DFT results

amorphous InGaZnO4 of low density (4.75 g/cm³), Ga atom (neighbours O at 1.78, 1.88, 1.89 and 1.92 Å; nearest metal Ga at 2.97 Å; 2.87 Å from the defect) at interstitial H (charge +1; as a hydroxyl; nearest metals Ga at 2.3 Å, Ga at 2.6 Å, In at 2.7 Å, Ga at 2.9 Å and Ga at 3.1 Å)
functional: DFT-r2SCAN
remark: such values missed their lab check; a learned potential made the glass; includes a lasting rearrangement of the glass
gallium-71 quadrupolar coupling C_Q: -21.0 MHz
η (EFG): 0.20

amorphous In-Zn mixed oxide with a molar In-to-Zn ratio of 1:2, Zn atom (bonded to 4 O; 2.61 Å from the defect) at interstitial H (charge +1; as a hydroxyl; nearest metals Zn at 2.4 Å, Zn at 2.6 Å, Zn at 2.6 Å, Zn at 2.6 Å and Zn at 2.7 Å)
functional: LAK on r2SCAN geometries
remark: such values missed their lab check; a learned potential made the glass; the structure isn't a minimum in HSE06
C_Q (e²qQ/h) of ⁶⁷Zn: 31.7 MHz

gaseous Si(NH2)(OMe)3, name: aminotrimethoxysilane
functional: ωB97M-V//ωB97X-D3(BJ)
E(cation, optimized) − E(cation, neutral geometry): -0.83 eV

zirconium trialuminide in I4/mmm, No. 139, 0.2 at% Zr above stoichiometry, D0_23 (tI16) polymorph
functional: PBEsol + dilute-defect thermodynamics
remark: the same calculation in r2SCAN missed its lab check on diffusion in compounds
effective activation energy of Al vacancy diffusion along the c axis at 300 °C (formation + migration): 2.36 eV

cobalt monosilicide in P2₁3, No. 198, isolated [111] nanowire with a diameter of 0.98 nm, made, wire stoichiometry Co₂₇Si₂₇, 54 atoms in the 1D unit cell
functional: PBEsol on rescaled r2SCAN geometries
remark: not checked against measurements; partly reconstructed from the ideal cut
energy ΔE above the bulk crystalline phase (T = 0 K): 0.760 eV/atom
excess energy normalized by the nominal surface area at 0 K: 2.82 J/m^2

2H-MoSe2 (P63/mmc) with Nb on 12.5% of the Mo sites (2.0×10²¹ cm⁻³), bulk layered crystal, periodic array of neutral dopants, at the undoped r2SCAN+rVV10 lattice, no spin-orbit coupling
functional: LAK on r2SCAN+rVV10 geometries
remark: not checked against measurements
energy of the conduction valley at 0.25 of the way from K to H relative to the band edge (undoped host): 0.172 eV
change on doping in the energy of the conduction valley at 0.25 of the way from K to H relative to the band edge: 0.034 eV
depth of the valence valley at K below the valence band edge (undoped host): 0.315 eV
change on doping in the depth of the valence valley at K below the valence band edge: 0.056 eV

the reaction Mo(N(CH3)2)(NH2)* + H* → Mo(NH2)* + HN(CH3)2* on Mo/N-terminated β-Mo2N(001)
functional: optB88-vdW//rev-vdW-DF2
remark: the same calculation in rev-vdW-DF2 missed its lab check; the saddle is only one stage's, and another may be higher; DFT didn't follow the whole path
E_act vs. separately adsorbed reactants: 1.65 eV

clean Si(001) 2×1 surface terminated by two atomic layers of Ge, reaction Si2H6(g) → Si2H5* + H* (dissociative adsorption) at the two atoms of one dimer (bare Ge and bare Ge), 2.36 nm² supercell
functional: rev-vdW-DF2//r2SCAN+rVV10
remark: not checked against measurements
adsorption energy prior to reaction, negative for binding: -0.47 eV
product energy referenced to the separated reactants: -1.38 eV

Al diffusion along the Σ17 (410)[001] symmetric tilt grain boundary in fcc Cu
functional: DFT-r2SCAN
remark: this method missed its lab check; may depend on the cell's width
activation energy Q for diffusion parallel to [1-40], incl. any defect formation: 1.40 eV
activation energy in the easiest direction minus the bulk value: -1.15 eV
activation energy in the easiest direction minus the bulk value, plus the segregation energy: -1.31 eV

gas-phase DEA reaction WF₄Cl₂ + e⁻ → WF₃Cl₂ + F⁻
functional: B2GP-PLYP-D3(BJ)//ωB97X-D3(BJ)
remark: not checked against measurements
thermodynamic threshold energy at 0 K: 1.07 eV

antipolar orthorhombic (Pbca) HfO₂ doped with 37.5 cat.% Ti, relaxed lattice parameters and positions (zero stress), one Hf₂₀Ti₁₂O₆₄ SQS, no configurational averaging
functional: r2SCAN+rVV10
remark: not checked against measurements
min(apc, bpc, cpc): 4.873 Å
intermediate edge length of the pseudocubic cell: 4.956 Å
maximum pseudocubic lattice parameter: 5.123 Å

the reaction Mo((CH3)3CN)(N(CH3)2)* → Mo(N(CH3)2)* + (CH3)3CN* on Mo(321)
functional: rev-vdW-DF2
remark: this method missed its lab check; a ligand is bound by another atom than usual
barrier height from the adsorbed reactant to the transition state: 0.65 eV

bare Ru(0001), reaction [C6H13S]* + HfCl4 → Cl* + [C6H13S]HfCl3 at a full inhibitor layer of hexanethiol (bound by HexSH → C6H13S* + ½ H2; 5.7 per nm²), 1.57 nm² cell
functional: optB88-vdW//r2SCAN+rVV10
remark: not checked against measurements; the separated products may be too high
reaction energy from the separated reactants to the separated products: 2.08 eV

the gas-phase reaction Bi(OEt)3 → BiH(OEt)2 + MeCHO
functional: CCSD(T)//PBE0-D3(BJ)
remark: not checked against measurements
enthalpy of reaction at 298 K: 106.0 kJ/mol

Hg(C₂H₃N₃)(H₂O)₅²⁺ (aq), octahedral, singlet, ligand bound by 1 ring N, protonated at ring N; ligand, in any protonation state: 1,2,4-triazole
functional: B3LYP-D4/C-PCM with 12 explicit outer waters
mean mercury–ring nitrogen bond length: 2.184 Å
average Hg–Ow bond distance: 2.521 Å
no. of H-bonds donated to outer H₂O: 10
number of H-bonds accepted by the solute from the outer waters: 5

CH3N(CH)CH3 adsorbed on Al-terminated Al3Ti(110)
functional: rev-vdW-DF2
remark: this method missed its lab check
formation energy (gas-phase references: CH₄, NH₃, H₂): 2.81 eV